Within ωB97M-V//ωB97X-D3(BJ), the gas-phase dissociative electron attachment e⁻ + GaMe2(CH2Ph) → GaMe2 + CH2Ph⁻ (remark: not checked against measurements) is found to have a thermochemical reaction threshold ΔE(0 K) of 1.87 eV.
dissociative electron attachment to gas-phase CO(OH)2 producing HOCO⁻ and OH (parent molecule: carbonic acid) was studied in PBE0-D3(BJ)//ωB97X-D3(BJ) (remark: not checked against measurements), where its thermochemical reaction threshold ΔE(0 K) equals 3.46 eV.
Within PBE0-D3(BJ)//ωB97X-D3(BJ), the gas-phase ion-pair formation e⁻ + YH2(NH2) → YH(NH2)⁺ + H⁻ + e⁻ (remark: not checked against measurements) is found to have a thermochemical reaction threshold ΔE(0 K) of 8.09 eV.
the formation of the SiO⁺/I⁻ ion pair in electron collisions with free SiOI molecules was studied in r2SCAN-D4//ωB97X-D3(BJ) (remark: not checked against measurements), where its thermochemical reaction threshold ΔE(0 K) equals 9.25 eV.